Calculated properties

Compound; Symmetry; System; Method; Remark; Result
CuRh2Pt; I-4m2; -; WC; -; "electronic density of states near the Fermi level (within about 0.2 eV) 0.967 states/eV per atom; ⟨vF⟩ 2.994 10⁵ m/s"
HfTa₂W₃C₆; P4/mmm, tetragonal; -; hybrid DFT (HSE06); -; electronic density of states near the Fermi level (within about 0.4 eV) 0.309 states/eV per atom
SrMg₅P₄; P3̄m1, trigonal; -; DFT (r2SCAN); without LO-TO splitting; highest phonon wavenumber at q = 0 (without LO–TO splitting) 361 1/cm
Al₃NPAs; P3m1, trigonal; biaxially strained by -0.5% in the (112̄0) plane; DFT (r2SCAN); -; "unit cell dimension a 3.652 Å; cell length c 9.033 Å; crystallographic density Dx 3.181 g/cm^3; nearest-neighbor distance averaged over all atoms 2.138 Å; min. P–1NN distance 2.288 Å; longest P bond length in the first coordination shell 2.336 Å"
TiWB; Cmcm, orthorhombic; -; DFT (PBEsol); -; calculated band gap 0.00 eV
Ti₃AgN; P6₃/mmc, hexagonal; -; MS2; -; V/N 14.1 Å³/atom
Zn3InAlS6; R3; -; DFT (PBEsol); -; "mean high-frequency relative permittivity 5.930; n∞ (orientational average) 2.435; optical birefringence (extraordinary minus ordinary) 0.029"
Sc3GeTe2; Immm; -; DFT (PBEsol); -; calculated band gap 0.00 eV
Ba₂BeN₂; I4/mmm, tetragonal; uniaxial strain ε = -0.75% along [100]; hybrid DFT (HSE06); -; calculated band gap 1.59 eV
HfSnO₄; Pmmm, orthorhombic; -; DFT (PBEsol); -; calculated band gap 1.98 eV
Fe₂As₂O₇; C2/m, monoclinic; -; PBEsol+DMFT; -; "largest persistent d-electron local moment in the paramagnet 3.841 μB; largest instantaneous d-shell magnetic moment 3.866 μB"
Ti₄MoIr₃; I4/mmm, tetragonal; -; hybrid DFT (HSE06); -; electronic density of states near the Fermi level (within about 0.2 eV) 0.419 states/eV per atom
ordered CaSe₀.₂₅Te₀.₇₅; R3m, rhombohedral; -; HISS; -; me* 0.31 m_e
LiCuSc₂Se₄; I4̄2m, tetragonal; -; r2SCAN+D3(BJ)-ATM; -; ε(0) 8.9
Au₃Zn; P4/mmm, tetragonal; -; vdW-DF-cx; -; "elastic constant C13 154.8 GPa; elastic constant C33 155.1 GPa; elastic constant C44 54.86 GPa; polycrystalline Poisson's ratio ν (Hill average) 0.449; longitudinal acoustic velocity (polycrystalline average) 3.253 km s⁻¹; transverse sound velocity vt of the polycrystalline aggregate 0.989 km s⁻¹"
FeCo3Pd2; P2/m; -; PET-OMat-S (machine-learned potential); -; V/N 12.7 Å³/atom
In₂AlP₂As; I4̄m2, tetragonal; at 1 GPa; DFT (PBEsol); -; V/N 24.1 Å³/atom
ordered Sn₀.₅Ge₀.₅Se₀.₅Te₀.₅; R3m, rhombohedral; biaxially strained by +1.5% in the (0001) plane; DFT (PBEsol); -; "strain energy per atom 3.153 meV/atom; mean in-plane stress (negative in compression) 1.258 GPa"
Sn₃InO; Pm3̄m, cubic; biaxially strained by -2% in the (001) plane; hybrid DFT (HSE06); -; calculated band gap 0.00 eV
PbGe₃Si₂N₈; R3̄m, rhombohedral; -; GLLB-SC; -; hole conductivity effective mass (directional harmonic mean) 0.823 m_e
TiNi2Al; P63/mmc; -; WC; -; formation energy -0.58 eV/atom
cubic BaMoO₃; -; uniaxial strain ε = +0.5% along [001]; PET-OMat-S (machine-learned potential); -; V/N 14.2 Å³/atom
Cs₂SF₄Cl₂; I4/m, tetragonal; -; DFT (PBEsol); -; hole conductivity effective mass (directional harmonic mean) 3.538 m_e
ZrZnIn₂; P4/mmm, tetragonal; at 1.5 GPa; DFT (PBEsol); without LO-TO splitting; highest phonon wavenumber at q = 0 (without LO–TO splitting) 216 1/cm
Sc₃S₂; R3̄m, rhombohedral; [112̄0]–[0001] shear strain: +6.75%; DFT (r2SCAN); -; lowest q = 0 optical phonon frequency ν_opt (minus sign if imaginary) 111.2 1/cm
NiIr₇; Fm3̄m, cubic; -; DFT (r2SCAN); -; net magnetization 0.35 Bohr magnetons per atom
Pd₃Co₂CuIn₆; R3̄, rhombohedral; -; hybrid DFT (HSE06); without LO-TO splitting; highest phonon wavenumber at q = 0 (without LO–TO splitting) 214 1/cm
RbCsMgBr₄; I4mm, tetragonal; -; TASK; doubtful; hole conductivity effective mass (directional harmonic mean) 2.807 m_e
Ag₂Cu₄AsPS₈; Pm, monoclinic; -; DFT (PBEsol); -; bulk modulus B0 80 GPa
Lu₃InS; Pm3̄m, cubic; lattice parameters set to Sc₃InS values; MS-PBEl; -; electronic density of states near the Fermi level (within about 0.2 eV) 0.383 states/eV per atom
AgScPbO4; I-4; -; DFT (PBEsol); doubtful: it relaxed to a cell whose proportions differ from the given one's by over 8%; formation energy -1.40 eV/atom
Ta₃Tl; P4/mmm, tetragonal; -; HISS; without LO-TO splitting; highest phonon wavenumber at q = 0 (without LO–TO splitting) 192 1/cm